Calculated properties

h-BN [P63/mmc], Si on B's site next to a vacancy of N, at the measured lattice, charge -1, spin 1/2, about C2 symmetry, nucleus: B with 3 N at 1.42 to 1.44 Å, 2.68 Å from the atom with the most spin, mean of 2 alike
functional: r²SCAN on HSE06 geometries
quadrupole coupling eQVzz/h of ¹¹B: 3.78 MHz
net spin on the atom (in its Voronoi cell): 0.014 electrons